First-principles data

- an intermediate of the gas-phase protolysis IrF6 + HCl → IrClF5 + HF, quartet, whose only reacting bonds are the old Ir-F and the new H-F: r²SCAN-D4//ωB97X-D3(BJ) (remark: not checked against measurements; strong spin-orbit coupling is left out) relative enthalpy at 298 K (vs. separated reactants) 82.0 kJ mol⁻¹
- reactant complex of the gas-phase oxidative addition Ru(chd)(CO)2 + HI → RuH(chd)I(CO)2, singlet; chd: 1,3-cyclohexadiene: r²SCAN-D4//ωB97X-D3(BJ) (remark: not checked against measurements) relative enthalpy at 298 K (vs. separated reactants) -60.8 kJ mol⁻¹
- reactant complex for MoCl₅ + SiF(OH)(OSiH₃)₂ → Mo(OSiF(OSiH₃)₂)Cl₄ + HCl in the gas phase, doublet; second reactant: a molecular model of a silanol beside a fluoride; surface modeled: silica: PW6B95-D3(BJ)//ωB97X-D3(BJ) (remark: not checked against measurements) relative enthalpy at 298 K (vs. separated reactants) -72.2 kJ mol⁻¹
- reactant complex of the gas-phase ligand exchange Si(CH3)3(N(CH3)2) + SiH2Cl2 → SiCl(CH3)2(N(CH3)2) + SiH2ClCH3, singlet spin state: ωB97M-V//ωB97X-D3(BJ) (remark: not checked against measurements) relative enthalpy at 298 K (vs. separated reactants) -23.2 kJ mol⁻¹
- the reactant complex of the gas-phase abstraction Ni(tmeda)Cl2 + H → Ni(CH3N(CH2)CH2CH2N(CH3)CH3)Cl2 + H2, doublet; tmeda: tetramethylethylenediamine: r²SCAN-D4//ωB97X-D3(BJ) (remark: not checked against measurements) relative enthalpy at 298 K (vs. separated reactants) -138.7 kJ mol⁻¹
- reactant complex of the gas-phase reaction Al(CH3CH(CH3)O)(CH3)2 + Si(NH2)4 → Al(CH3)2(NH2) + Si(NH2)3(OCH(CH3)2), singlet; second reactant: a molecular model of an amino group; surface modeled: silicon nitride: PBE0-D3(BJ)//ωB97X-D3(BJ) (remark: not checked against measurements) relative enthalpy at 298 K (vs. separated reactants) -120.4 kJ mol⁻¹
- post-reaction complex of the abstraction IrF₆ + SiCl₃ → IrF₅ + SiCl₃F in the gas phase, 2S+1 = 3: r²SCAN-D4//ωB97X-D3(BJ) (remark: not checked against measurements; strong spin-orbit coupling is left out) relative enthalpy at 298 K (vs. separated reactants) -343.6 kJ mol⁻¹
- the reactant complex of the gas-phase oxidative addition RhCp(CO) + H2O → RhHCp(OH)(CO), singlet: ωB97M-V//ωB97X-D3(BJ) (remark: not checked against measurements) relative enthalpy at 298 K (vs. separated reactants) -74.1 kJ mol⁻¹